At the LC-ωPBE-D3(BJ)/SMD//B3LYP-D4 level, the aqueous cleavage of the Si-O bond of Si(CH2SiH3)(OH)2-OSiH3 (a cluster model of a low-k film or a silane's monolayer) by HF (3 further explicit waters, etchant at 1 mol/L, associative path) (remark: this method missed its lab check) shows a Gibbs free energy barrier at 25 °C (largest rise from the reactants or any preceding minimum) of 65.1 kJ mol⁻¹ and a log10 of the per-bond transition state theory rate in s⁻¹ at 25 °C in 1 M etchant of 1.4. According to LC-ωPBE-D3(BJ)/SMD//B3LYP-D4, aqueous-phase rupture of the Si–O linkage by H3PO4 in tin silicate modeled as the cluster Si(OH)3-OSn(OH)3 (3 further explicit waters, etchant at 1 mol/L, associative path) (remark: this method missed its lab check; the metal has fewer neighbors than in many solids, so may react far more easily than its film; the metal may hold too few waters; forms with a further bridge, which can be much lower, were left out) has a Gibbs free energy barrier at 25 °C (largest rise from the reactants or any preceding minimum) of 49.0 kJ mol⁻¹ and a log10 of the per-bond transition state theory rate in s⁻¹ at 25 °C in 1 M etchant of 4.2. At the LC-ωPBE-D3(BJ)/SMD//B3LYP-D4 level, the breaking of the Si–H bond in Si(OH)3-H by aqueous OH⁻ (3 further explicit waters, etchant at 1 mol/L, an alternative to the lowest path found, associative path) (remark: this method missed its lab check) shows a Gibbs free energy barrier at 25 °C (largest rise from the reactants or any preceding minimum) of 52.6 kJ mol⁻¹. At the ωB97M-V/C-PCM//B3LYP-D4 level, the aqueous cleavage of the Si-N bond of Si(OH)2-NH in the ring Si(OH)2NH(SiH2NH) (a cluster model of silicon nitride) by HF with H3O⁺ (3 further explicit waters, etchant at 1 mol/L, its parts already together, an alternative to the lowest path found, associative path) (remark: this method missed its lab check; rough, as a constrained structure stands in for a saddle; ωB97M-V's Si-N barriers are far below those from measured etch rates) shows a Gibbs free energy barrier at 25 °C (largest rise from the reactants or any preceding minimum) of 17.0 kJ mol⁻¹. At the ωB97M-V/C-PCM//B3LYP-D4 level, the breaking of the Ge–F bond in aqueous [GeF4-F]⁻ by the OH⁻ ion (3 further explicit waters, etchant at 1 mol/L, associative path) (remark: this method missed its lab check; continuum solvation is poor at so high a charge) shows a Gibbs free energy barrier at 25 °C (largest rise from the reactants or any preceding minimum) of 65.4 kJ mol⁻¹ and a log10 of the per-bond transition state theory rate in s⁻¹ at 25 °C in 1 M etchant of 1.3. According to LC-ωPBE-D3(BJ)/SMD//B3LYP-D4, Ge–Ge oxidation by H2O2(aq) in the GeH(GeH3)F-GeH3 cluster model of Ge (3 further explicit waters, etchant at 1 mol/L, multistep oxidation) (remark: this method missed its lab check; ωB97M-V's barriers for Ge and SiGe are far above those from measured etch rates) has a Gibbs free energy barrier at 25 °C (largest rise from the reactants or any preceding minimum) of 154.2 kJ mol⁻¹ and a log10 of the per-bond transition state theory rate in s⁻¹ at 25 °C in 1 M etchant of -14.2. At the PBE0-D3(BJ)/SMD//B3LYP-D4 level, H3PO4-induced scission of the Ge–O linkage of GeH3-OH in the aqueous phase (3 further explicit waters, etchant at 1 mol/L, associative path) (remark: this method missed its lab check) shows a Gibbs free energy barrier at 25 °C (largest rise from the reactants or any preceding minimum) of 50.2 kJ mol⁻¹ and a log10 of the per-bond transition state theory rate in s⁻¹ at 25 °C in 1 M etchant of 4.0. According to ωB97M-V/SMD//B3LYP-D4, the cleavage of the Si–H bond in the Si(GeH3)(SiH3)2–H cluster model of SiGe by HF2⁻ in aqueous solution (3 further explicit waters, etchant at 1 mol/L, direct path with no adduct) (remark: this method missed its lab check) has a Gibbs free energy barrier at 25 °C (largest rise from the reactants or any preceding minimum) of 77.0 kJ mol⁻¹, a log10 of the per-bond transition state theory rate in s⁻¹ at 25 °C in 1 M etchant of -0.7 and a log_10 of the per-bond second-order Eyring rate constant (M⁻¹ s⁻¹) at 25 °C in the dilute limit of -0.7. According to ωB97M-V/SMD//B3LYP-D4, the breaking of the Si–H bond in Si(OH)2F-H by aqueous OH⁻ (3 further explicit waters, etchant at 1 mol/L, associative path) (remark: this method missed its lab check) has a Gibbs free energy barrier at 25 °C (largest rise from the reactants or any preceding minimum) of 46.6 kJ mol⁻¹, a log10 of the per-bond transition state theory rate in s⁻¹ at 25 °C in 1 M etchant of 4.6 and a log_10 of the per-bond second-order Eyring rate constant (M⁻¹ s⁻¹) at 25 °C in the dilute limit of 8.3. According to PBE0-D3(BJ)/SMD//B3LYP-D4, the aqueous cleavage of the Ge-H bond of GeH(SiH3)(OH)-H (a cluster model of SiGe) by F⁻ (3 further explicit waters, etchant at 1 mol/L, associative path) (remark: this method missed its lab check; rough, as its top isn't a saddle; ωB97M-V's barriers for Ge and SiGe are far above those from measured etch rates) has a Gibbs free energy barrier at 25 °C (largest rise from the reactants or any preceding minimum) of 145.5 kJ mol⁻¹ and a log10 of the per-bond transition state theory rate in s⁻¹ at 25 °C in 1 M etchant of -12.7. According to PBE0-D3(BJ)/SMD//B3LYP-D4, the reaction of the GeO2 model cluster Ge(OH)3-OGe(OH)3 with two molecules of HF in water that breaks the Ge–O bond (3 further explicit waters, etchant at 1 mol/L, its parts already together, associative path) (remark: this method missed its lab check) has a Gibbs free energy barrier at 25 °C (largest rise from the reactants or any preceding minimum) of 35.2 kJ mol⁻¹ and a log10 of the pseudo-first-order Eyring rate constant per bond in s⁻¹ at 25 °C and 1 mol/L preassociated etchant of 6.6. According to r2SCAN-D4/SMD//B3LYP-D4, the breaking of the silicon–silicon bond in SiH(GeH3)(SiH3)-SiH3 (a molecular model of SiGe) by the HF2⁻ ion in water (3 further explicit waters, etchant at 1 mol/L, associative path) (remark: this method missed its lab check) has a Gibbs free energy barrier at 25 °C (largest rise from the reactants or any preceding minimum) of 116.7 kJ mol⁻¹ and a log10 of the per-bond transition state theory rate in s⁻¹ at 25 °C in 1 M etchant of -7.7. At the LC-ωPBE-D3(BJ)/SMD//B3LYP-D4 level, the aqueous cleavage of the Si-N bond of Si(NH2)3-N(CH3)SiH3 (a cluster model of SiCN) by H3PO4 (3 further explicit waters, etchant at 1 mol/L, an alternative to the lowest path found, associative path) (remark: this method missed its lab check; ωB97M-V's Si-N barriers are far below those from measured etch rates) shows a Gibbs free energy barrier at 25 °C (largest rise from the reactants or any preceding minimum) of 28.7 kJ mol⁻¹. According to r2SCAN-D4/SMD//B3LYP-D4, the aqueous Si(OH)2F-OSiH3 + H2O2 reaction (Si–O cleaved, etchant O–O bond preserved, SiO2 cluster model) (3 further explicit waters, etchant at 1 mol/L, associative path) (remark: this method missed its lab check) has a Gibbs free energy barrier at 25 °C (largest rise from the reactants or any preceding minimum) of 70.4 kJ mol⁻¹ and a log10 of the per-bond transition state theory rate in s⁻¹ at 25 °C in 1 M etchant of 0.5. According to LC-ωPBE-D3(BJ)/SMD//B3LYP-D4, the aqueous cleavage of the Si-N bond of SiF3-N(SiH3)2 (a cluster model of silicon nitride) by water (helped by ethylenediamine) (3 further explicit waters, etchant at 1 mol/L, an alternative to the lowest path found, associative path) (remark: this method missed its lab check; ωB97M-V's Si-N barriers are far below those from measured etch rates) has a Gibbs free energy barrier at 25 °C (largest rise from the reactants or any preceding minimum) of 40.4 kJ mol⁻¹. According to r2SCAN-D4/SMD//B3LYP-D4, the Si–N bond-breaking reaction between H2SO4 and SiF3-N(SiH3)2 (silicon nitride in the cluster approximation) under aqueous conditions (3 further explicit waters, etchant at 1 mol/L, its parts already together, an alternative to the lowest path found, associative path) (remark: this method missed its lab check; rough, as a constrained structure stands in for a saddle; ωB97M-V's Si-N barriers are far below those from measured etch rates) has a Gibbs free energy barrier at 25 °C (largest rise from the reactants or any preceding minimum) of 51.0 kJ mol⁻¹. At the LC-ωPBE-D3(BJ)/SMD//B3LYP-D4 level, the aqueous cleavage of the Si-Cl bond of Si(OSiH3)2(OH)-Cl (a cluster model of SiO2 with leftover Cl) by HF (3 further explicit waters, etchant at 1 mol/L, associative path) (remark: this method missed its lab check) shows a Gibbs free energy barrier at 25 °C (largest rise from the reactants or any preceding minimum) of 48.4 kJ mol⁻¹ and a log10 of the per-bond transition state theory rate in s⁻¹ at 25 °C in 1 M etchant of 4.3. According to r2SCAN-D4/SMD//B3LYP-D4, the aqueous oxidation of the Si-H bond of Si(OH)2F-H by HO2⁻ (3 further explicit waters, etchant at 1 mol/L, multistep oxidation) (remark: this method missed its lab check) has a Gibbs free energy barrier at 25 °C (largest rise from the reactants or any preceding minimum) of 31.8 kJ mol⁻¹ and a log10 of the per-bond transition state theory rate in s⁻¹ at 25 °C in 1 M etchant of 7.2. According to ωB97M-V/C-PCM//B3LYP-D4, the aqueous cleavage of the Si-O bond of Si(OH)-O at a corner of the cube Si8O12, whose other corners bear H (a cluster model of SiO2) by OH⁻ (3 further explicit waters, etchant at 1 mol/L, associative path) (remark: this method missed its lab check) has a Gibbs free energy barrier at 25 °C (largest rise from the reactants or any preceding minimum) of 64.2 kJ mol⁻¹ and a log10 of the per-bond transition state theory rate in s⁻¹ at 25 °C in 1 M etchant of 1.5. At the ωB97M-V/SMD//B3LYP-D4 level, the wet-chemical oxidation of the Ge-Ge bond in a GeH(GeH3)(OH)-GeH3 cluster representing germanium by aqueous PAA (peracetic acid) (3 further explicit waters, etchant at 1 mol/L, multistep oxidation) (remark: this method missed its lab check; probably too high, as this functional overestimates saddles with a long O-O bond; ωB97M-V's barriers for Ge and SiGe are far above those from measured etch rates) shows a Gibbs free energy barrier at 25 °C (largest rise from the reactants or any preceding minimum) of 106.2 kJ mol⁻¹, a log10 of the per-bond transition state theory rate in s⁻¹ at 25 °C in 1 M etchant of -5.8 and a log_10 of the per-bond second-order Eyring rate constant (M⁻¹ s⁻¹) at 25 °C in the dilute limit of -5.8. At the PBE0-D3(BJ)/SMD//B3LYP-D4 level, Si–Si bond rupture in aqueous medium with OH⁻ as the etching species (silicon represented by the cluster SiH2(OH)–SiH2OH) (3 further explicit waters, etchant at 1 mol/L, an alternative to the lowest path found, associative path) (remark: this method missed its lab check) shows a Gibbs free energy barrier at 25 °C (largest rise from the reactants or any preceding minimum) of 64.5 kJ mol⁻¹. At the LC-ωPBE-D3(BJ)/SMD//B3LYP-D4 level, the aqueous cleavage of the B-O bond of B(OH)F-OSi(OH)3 (a cluster model of borosilicate glass) by F⁻ (3 further explicit waters, etchant at 1 mol/L, associative path) (remark: this method missed its lab check; rough, as its top isn't a saddle) shows a Gibbs free energy barrier at 25 °C (largest rise from the reactants or any preceding minimum) of 98.7 kJ mol⁻¹ and a log10 of the per-bond transition state theory rate in s⁻¹ at 25 °C in 1 M etchant of -4.5. At the r2SCAN-D4/SMD//B3LYP-D4 level, the oxidation of the In–As bond in the InAs cluster model In(OH)2(H2O)-AsH2 by H2O2 in aqueous solution (3 further explicit waters, etchant at 1 mol/L, an alternative to the lowest path found, multistep oxidation) (remark: this method missed its lab check; the metal has fewer neighbors than in many solids, so may react far more easily than its film; the metal may hold too few waters; ωB97M-V's barriers on metals are below measured ones) shows a Gibbs free energy barrier at 25 °C (largest rise from the reactants or any preceding minimum) of 79.4 kJ mol⁻¹. At the ωB97M-V/C-PCM//B3LYP-D4 level, the aqueous cleavage of the P-O bond of [PH(O)(OH)-OPH(O)2]⁻ by water (3 further explicit waters, in pure water, direct path with no adduct) (remark: this method missed its lab check) shows a Gibbs free energy barrier at 25 °C (largest rise from the reactants or any preceding minimum) of 98.3 kJ mol⁻¹ and a log10 of the reaction rate per bond in 1/s from the Eyring equation for pure water at 25 °C of -4.4. According to DLPNO-CCSD(T)/CBS//B3LYP-D4 plus ωB97M-V/SMD solvation, the aqueous oxidation of the Si-H bond of SiH(SiH3)2-H (a cluster model of silicon) by HOCl (3 further explicit waters, etchant at 1 mol/L, one-step oxidation) (remark: this method missed its lab check; B3LYP-D4 and ωB97M-V disagree, so the saddle may be misplaced) has a Gibbs free energy barrier at 25 °C (largest rise from the reactants or any preceding minimum) of 132.4 kJ mol⁻¹ and a log10 of the per-bond transition state theory rate in s⁻¹ at 25 °C in 1 M etchant of -10.4. According to PBE0-D3(BJ)/SMD//B3LYP-D4, the aqueous cleavage of the Si-Si bond of Si(OSiH3)2(SiH3)-SiH3 (a cluster model of silicon under its native oxide) by water (3 further explicit waters, in pure water, an alternative to the lowest path found, associative path) (remark: this method missed its lab check) has a Gibbs free energy barrier at 25 °C (largest rise from the reactants or any preceding minimum) of 92.5 kJ mol⁻¹. At the r2SCAN-D4/SMD//B3LYP-D4 level, the aqueous cleavage of the Hf-O bond of Hf(OH)3-OZr(OH)3 (a cluster model of doped or mixed HfO2) by HF with H3O⁺ (3 further explicit waters, etchant at 1 mol/L, its parts already together, an alternative to the lowest path found, a path on which the metal first binds the new group) (remark: this method missed its lab check; the metal has fewer neighbors than in many solids, so may react far more easily than its film; the metal may hold too few waters; ωB97M-V's barriers on metals are below measured ones; forms with a further bridge, which can be much lower, were left out) shows a Gibbs free energy barrier at 25 °C (largest rise from the reactants or any preceding minimum) of 70.8 kJ mol⁻¹. At the LC-ωPBE-D3(BJ)/SMD//B3LYP-D4 level, the aqueous cleavage of the Si-O bond of SiF3-OSi(CH3)3 (a cluster model of a silylated oxide or low-k film) by HF with H3O⁺ (3 further explicit waters, etchant at 1 mol/L, its parts already together, associative path) (remark: this method missed its lab check) shows a Gibbs free energy barrier at 25 °C (largest rise from the reactants or any preceding minimum) of 59.5 kJ mol⁻¹ and a log10 of the pseudo-first-order Eyring rate constant per bond in s⁻¹ at 25 °C and 1 mol/L preassociated etchant of 2.4. According to LC-ωPBE-D3(BJ)/SMD//B3LYP-D4, the reaction of HCl with Ga(OH)2(H2O)–OGa(OH)2(H2O) (model compound for Ga2O3) that cleaves the Ga–O linkage in aqueous solution (3 further explicit waters, etchant at 1 mol/L, its parts already together, a path on which the metal first binds the new group) (remark: this method missed its lab check; the metal has fewer neighbors than in many solids, so may react far more easily than its film; the metal may hold too few waters; ωB97M-V's barriers on metals are below measured ones; forms with a further bridge, which can be much lower, were left out) has a Gibbs free energy barrier at 25 °C (largest rise from the reactants or any preceding minimum) of 30.2 kJ mol⁻¹ and a log10 of the pseudo-first-order Eyring rate constant per bond in s⁻¹ at 25 °C and 1 mol/L preassociated etchant of 7.5. At the PBE0-D3(BJ)/SMD//B3LYP-D4 level, F⁻-mediated splitting of Zr(OH)2F-OZr(OH)3 (ZrO2 model cluster) at its Zr–O bond under aqueous conditions (3 further explicit waters, etchant at 1 mol/L, an alternative to the lowest path found, a path on which the metal first binds the new group) (remark: this method missed its lab check; the metal has fewer neighbors than in many solids, so may react far more easily than its film; the metal may hold too few waters; ωB97M-V's barriers on metals are below measured ones; forms with a further bridge, which can be much lower, were left out) shows a Gibbs free energy barrier at 25 °C (largest rise from the reactants or any preceding minimum) of 50.8 kJ mol⁻¹. At the ωB97M-V/C-PCM//B3LYP-D4 level, the aqueous cleavage of the Si-N bond of SiCl(OH)2-NHSiH3 (a cluster model of nitride with leftover Cl) by H3PO4 (3 further explicit waters, etchant at 1 mol/L, associative path) (remark: this method missed its lab check; ωB97M-V's Si-N barriers are far below those from measured etch rates) shows a Gibbs free energy barrier at 25 °C (largest rise from the reactants or any preceding minimum) of 35.1 kJ mol⁻¹ and a log10 of the per-bond transition state theory rate in s⁻¹ at 25 °C in 1 M etchant of 6.6. According to r2SCAN-D4/SMD//B3LYP-D4, the wet-etch step in which aqueous HF2⁻ breaks the Si-O bond of the SiO2 cluster model Si(OH)F2-OSiH3 (2 further explicit waters, etchant at 1 mol/L, an alternative to the lowest path found, associative path) (remark: this method missed its lab check) has a Gibbs free energy barrier at 25 °C (largest rise from the reactants or any preceding minimum) of 31.5 kJ mol⁻¹.